* Ti-O bond breaking by H2O2(aq), without O-O scission, in TiO2 modeled as a Ti(OH)F2-OTi(OH)3 cluster, 3 additional explicit water molecules, 1 M etchant, pathway in which the metal first binds the incoming group: r²SCAN-D4/SMD//B3LYP-D4 (remark: this method missed its lab check; includes the metal's uptake of water; the metal may hold too few waters; forms with a further bridge, which can be much lower, were left out) Gibbs free energy of the reactant complex relative to the separated reactants at 25 °C -28.8 kJ/mol, Gibbs free energy of the first transition state (Ti-O bond formation) relative to the separated reactants at 25 °C -8.9 kJ/mol, G_rel of the 1st intermediate (intact bond, new metal-bound group other than H2O, T = 25 °C, referenced to separated reactants) -24.0 kJ/mol, Gibbs free energy change from the isolated reactants to the second transition state (hydrogen transfer) at 25 °C -33.6 kJ/mol, ΔG(separated reactants → Int2) at 25 °C, with the bond still intact and a new ligand other than water on the metal -57.5 kJ/mol, relative free energy of TS3 (2 H transfers, 25 °C, isolated reactants = 0) -50.9 kJ/mol
* the aqueous cleavage of the Ge-Ge bond of GeH2(GeH3)-GeH3 (a cluster model of germanium) by OH⁻, 1 further explicit water, etchant at 1 mol/L, direct path with no adduct: LC-ωPBE-D3(BJ)/SMD//B3LYP-D4 (remark: this method missed its lab check; with so few waters the separated reactants lie too high, so the etchant seems too reactive) Gibbs free energy of the reactant complex relative to the separated reactants at 25 °C 27.4 kJ/mol, free energy at 25 °C of the bond-cleaved intermediate with a new group on the centre, relative to the isolated reactants 68.0 kJ/mol, Gibbs free energy change from the isolated reactants to the second transition state (hydrogen transfer) at 25 °C 98.6 kJ/mol, Gibbs free energy of the product complex relative to the separated reactants at 25 °C 41.1 kJ/mol
* the aqueous cleavage of the W-O bond of WO2(OH)-OWO2OH (a cluster model of WO3) by two HF, 3 further explicit waters, etchant at 1 mol/L, its parts already together, a path on which the metal first binds the new group: r²SCAN-D4/SMD//B3LYP-D4 (remark: this method missed its lab check; includes the metal's uptake of water; the metal may hold too few waters; forms with a further bridge, which can be much lower, were left out) Gibbs free energy of the reactant complex relative to the separated reactants at 25 °C -13.6 kJ/mol, G_rel of the W–F bond-forming, H-transfer transition state TS1 (25 °C, zero at separated reactants) -12.1 kJ/mol, G_rel of the 1st intermediate (intact bond, new metal-bound group other than H2O, T = 25 °C, referenced to separated reactants) -64.2 kJ/mol, Gibbs free energy change from the isolated reactants to the second transition state (hydrogen transfer) at 25 °C -24.4 kJ/mol, ΔG(separated reactants → Int2) at 25 °C, with the bond still intact and a new ligand other than water on the metal -31.2 kJ/mol, Gibbs free energy of TS3 (W-O bond cleavage) relative to the separated reactants at 25 °C -14.3 kJ/mol
* the aqueous cleavage of the Si-O bond of Si(OH)2F-OSiH3 (a cluster model of SiO2) by H3PO4 with H3O⁺, 3 further explicit waters, etchant at 1 mol/L, its parts already together, associative path: ωB97M-V/C-PCM//B3LYP-D4 (remark: this method missed its lab check) Gibbs free energy of the reactant complex relative to the separated reactants at 25 °C 21.9 kJ/mol, Gibbs free energy of the first transition state (Si-O bond formation) relative to the separated reactants at 25 °C 61.4 kJ/mol, relative free energy ΔG of the adduct IM1 at 25 °C (separated reactants taken as zero) 38.9 kJ/mol, free energy of intermediate 2 (an adduct) with respect to the isolated reactants at 25 °C 79.5 kJ/mol, Gibbs free energy of the product complex relative to the separated reactants at 25 °C 48.3 kJ/mol
* aqueous-phase oxidation of In(OH)2(H2O)-PH2 (a model cluster for InP) with Br2 at the In-P bond, 3 extra explicit H2O, [etchant] = 1 M, multistep oxidation pathway: r²SCAN-D4/SMD//B3LYP-D4 (remark: this method missed its lab check; includes the metal's uptake of water; the metal may hold too few waters) Gibbs free energy of the reactant complex relative to the separated reactants at 25 °C -4.7 kJ/mol, ΔG_rel of the first intermediate vs. separated reactants, oxidant dissociated, bond still intact, metal without any new group except water, 25 °C -167.2 kJ/mol, ΔG of INT2 relative to the separated reactants (bond intact, oxidant cleaved, no new non-water ligand on the metal, 25 °C) -184.4 kJ/mol, Gibbs free energy of TS3 (In-P bond cleavage) relative to the separated reactants at 25 °C -168.2 kJ/mol, Gibbs free energy of the product complex relative to the separated reactants at 25 °C -296.3 kJ/mol
* the aqueous cleavage of the Al-O bond of Al(OH)2(H2O)-OAl(OH)2(H2O) (a cluster model of Al2O3) by H2SO4, 3 further explicit waters, etchant at 1 mol/L, its parts already together, a path on which the metal first binds the new group: ωB97M-V/C-PCM//B3LYP-D4 (remark: this method missed its lab check; includes the metal's uptake of water; the metal may hold too few waters; forms with a further bridge, which can be much lower, were left out) Gibbs free energy of the reactant complex relative to the separated reactants at 25 °C -101.1 kJ/mol, G_rel of the Al–O bond-forming, H-transfer transition state TS1 (25 °C, zero at separated reactants) -65.0 kJ/mol, Gibbs free energy of the product complex relative to the separated reactants at 25 °C -106.1 kJ/mol
* aqueous cleavage of the Si-O bond of Si(OH)2-O in the ring Si(OH)2O(SiH2O)3 (a cluster model of SiO2) by HF with H3PO4, 3 additional explicit water molecules, 1 M preassociated etchant, associative pathway: LC-ωPBE-D3(BJ)/SMD//B3LYP-D4 (remark: this method missed its lab check) Gibbs free energy of the reactant complex relative to the separated reactants at 25 °C 16.5 kJ/mol, G_rel of the Si–F bond-forming, H-transfer transition state TS1 (25 °C, zero at separated reactants) 58.0 kJ/mol, Gibbs free energy of the intermediate (adduct) relative to the separated reactants at 25 °C 42.9 kJ/mol, Gibbs free energy of the product complex relative to the separated reactants at 25 °C 17.4 kJ/mol
* aqueous cleavage of the Ge-Ge bond of Ge(OGeH3)2(GeH3)-GeH3 (a cluster model of germanium under its native oxide) by F⁻, 3 additional explicit water molecules, 1 M etchant, direct pathway without adduct formation: r²SCAN-D4/SMD//B3LYP-D4 (remark: this method missed its lab check) Gibbs free energy of the reactant complex relative to the separated reactants at 25 °C 31.2 kJ/mol, ΔG(INT1) relative to the separated reactants, bond broken with a new group on the center, 25 °C 101.3 kJ/mol, Gibbs energy of the 2nd intermediate with respect to the infinitely separated reactants at 25 °C (bond ruptured, new group attached to the centre) 105.2 kJ/mol, relative Gibbs energy of the third transition state (hydrogen transfer, 25 °C, separated reactants = 0) 100.9 kJ/mol, Gibbs free energy of the product complex relative to the separated reactants at 25 °C 24.1 kJ/mol
* the aqueous oxidation of the Si-H bond of Si(OSiH3)(SiH3)2-H (a cluster model of silicon's native oxide) by H2SO5, 3 further explicit waters, etchant at 1 mol/L, its parts already together, one-step oxidation: ωB97M-V/SMD//B3LYP-D4 (remark: this method missed its lab check) Gibbs free energy of the reactant complex relative to the separated reactants at 25 °C 29.0 kJ/mol, activation Gibbs energy ΔG‡ with respect to separated reactants, Si–O and H–O bonds forming, Si–H and O–O bonds breaking, H transfer, 25 °C 134.1 kJ/mol, Gibbs free energy of the product complex relative to the separated reactants at 25 °C -421.1 kJ/mol
* the aqueous oxidation of the Si-Si bond of SiF-Si at a corner of a ten-atom cage cut from silicon and capped with H, as on a (111) face (a cluster model of silicon) by peracetic acid with HF, 3 further explicit waters, etchant at 1 mol/L, its parts already together, multistep oxidation: LC-ωPBE-D3(BJ)/SMD//B3LYP-D4 (remark: this method missed its lab check) Gibbs free energy of the reactant complex relative to the separated reactants at 25 °C 19.9 kJ/mol, G(TS1) − ΣG(isolated reactants) at 25 °C (Si–O bond formation and 3 H transfers) 71.5 kJ/mol, Gibbs free energy of the intermediate (adduct) relative to the separated reactants at 25 °C 67.9 kJ/mol, relative free energy ΔG of transition state 2 (2 H transfers accompanying Si–O formation and rupture of Si–Si and O–O) at 25 °C with the separated reactants taken as zero 102.2 kJ/mol, Gibbs free energy of the product complex relative to the separated reactants at 25 °C -476.2 kJ/mol
* Si–N bond cleavage in the silicon nitride cluster model Si(NHSiH3)2(NH2)-NHSiH3 by F⁻ with NH4⁺ in aqueous solution, 3 additional explicit water molecules, 1 M preassociated etchant, associative pathway: PBE0-D3(BJ)/SMD//B3LYP-D4 (remark: this method missed its lab check) Gibbs free energy of the reactant complex relative to the separated reactants at 25 °C 20.8 kJ/mol, Gibbs free energy of the first transition state (Si-F bond formation) relative to the separated reactants at 25 °C 51.4 kJ/mol, relative free energy ΔG of the adduct IM1 at 25 °C (separated reactants taken as zero) -5.7 kJ/mol, free energy of intermediate 2 (an adduct) with respect to the isolated reactants at 25 °C 36.5 kJ/mol, relative Gibbs energy of the third transition state (hydrogen transfer, 25 °C, separated reactants = 0) 41.6 kJ/mol, Gibbs free energy change for forming the third intermediate (adduct) from the isolated reactants at 25 °C 22.4 kJ/mol
* cleavage of the Y–O bond by aqueous F⁻ in the Y(OH)F(H2O)-OY(OH)2(H2O) cluster model of Y2O3, 3 additional explicit water molecules, 1 M etchant, pathway in which the metal first binds the incoming group: r²SCAN-D4/SMD//B3LYP-D4 (remark: this method missed its lab check; includes the metal's uptake of water; the metal may hold too few waters; forms with a further bridge, which can be much lower, were left out) Gibbs free energy of the reactant complex relative to the separated reactants at 25 °C -64.3 kJ/mol, Gibbs free energy of the first transition state (Y-F bond formation) relative to the separated reactants at 25 °C -42.8 kJ/mol